amorphous Ga-Zn oxide (Ga:Zn = 1:5), O atom (bonded to 1 Ga and 3 Zn; 2.99 Å from the defect) at an O vacancy (charge +2; the missing O was bonded to 1 Ga and 3 Zn; nearest metals Zn at 2.2 Å, Zn at 2.4 Å, Zn at 2.8 Å, Ga at 2.9 Å and Ga at 3.1 Å) by HSE06 on r2SCAN geometries (remark: such values missed their lab check; a learned potential made the glass; includes a lasting rearrangement of the glass) => quadrupole coupling C_Q of ¹⁷O 4.08 MHz
diamond cubic Si in Fd-3m, Se on Si's site next to Te on Si's site, net spin 1 μB at charge +1 and 0 μB at charge 0 by r²SCAN (remark: depends on the cell's size) => mass-weighted displacement ΔQ between the charge states (+1/0) 0.70 amu^½ Å, largest displacement of an atom between the charge states (+1/0) 0.05 Å
hydroxylated (001)-oriented monoclinic ZrO2 with 7.5 bridging OH nm⁻², plus 3.7 adsorbed HF nm⁻², reaction HF(g) → HF(surface, split or whole), A = 1.07 nm² per surface cell by RPBE//r2SCAN+rVV10 (remark: not checked against measurements) => mean reaction energy (from zero up to this coverage) -0.80 eV, mean reaction energy (from 1.9 per nm² up to this coverage) -0.76 eV
non-crystalline In–Ga–Zn oxide with [In]:[Ga]:[Zn] = 1:3:6, Ga atom (bonded to 3 O and 1 H; to 4 O without the defect; 1.70 Å from the defect) at an O vacancy holding two H (charge +2; as one H on metal and a hydroxyl; the missing O was bonded to 2 Ga and 1 Zn; nearest metals Ga at 1.8 Å, Ga at 1.9 Å, Zn at 2.6 Å, Zn at 3.2 Å and Ga at 3.4 Å) by LAK on r2SCAN geometries (remark: such values missed their lab check; a learned potential made the glass) => quadrupole coupling C_Q of ⁷¹Ga 18.8 MHz
tungsten disilicide(111) slab in I4/mmm, C11b-type, slab thickness 16.3 Å, 1×1 surface cell, atoms relaxed, interplanar spacing at the cut 0.37 Å, Si termination on both faces, outermost Si site by r²SCAN => outward displacement from the bulk site 0.20 Å, lateral displacement from the bulk site 0.38 Å, Bader charge -0.16 e, shortest Si-Si distance 2.336 Å
SiO2(101) surface in the α-cristobalite phase with a silanol number of 4.9 OH/nm² (single silanols), etch step (*CH2)SiF(CH3)2 + HF(g) + NH3(g) → *CH3 + NH3(g) + SiF2(CH3)2(g) (HF breaking the last Si-C back bond, with NH3 as the proton's relay), 1.63 nm² slab model by HSE06-D3(BJ)//r2SCAN+rVV10 => calculated gap of the thin slab with its surface states (before the step) 7.31 eV, highest occupied level of the slab (before the step, relative to vacuum) -8.32 eV, lowest unoccupied level of the slab (before the step, relative to vacuum) -1.01 eV, calculated gap of the thin slab with its surface states (after the step, with any gaseous product gone) 7.57 eV, highest occupied level of the slab (after the step, with any gaseous product gone, relative to vacuum) -8.84 eV, lowest unoccupied level of the slab (after the step, with any gaseous product gone, relative to vacuum) -1.27 eV
quartz-type germanium dioxide, N_O-Al_Ge, charge +1, spin 1/2, about C1 symmetry, nucleus: Ge with 4 O at 1.72 to 1.88 Å, 2.92 Å from the atom with the most spin by PBEsol on HSE06 geometries (remark: the isotropic part lacks core polarization) => isotropic ⁷³Ge hyperfine coupling a 5.01 MHz, axial ⁷³Ge hyperfine coupling b (A∥ = a + 2b) -0.32 MHz
amorphous Ga-Zn oxide (Ga:Zn = 1:2), O atom (of a hydroxyl; neighbours Zn at 1.88 Å (which has 4 O), Zn at 1.90 Å (3 O); H at 0.973 Å; 0.97 Å from the defect) at interstitial H (charge -1; as a hydroxyl; nearest metals Zn at 2.4 Å, Zn at 2.4 Å, Ga at 2.5 Å, Zn at 2.9 Å and Zn at 3.1 Å) by r²SCAN (remark: such values missed their lab check; a learned potential made the glass; metals trap two of the electrons, and in HSE06 such forms are almost never as stable as charge +1; includes a lasting rearrangement of the glass) => quadrupole coupling C_Q of ¹⁷O -6.42 MHz, field-gradient asymmetry η 0.78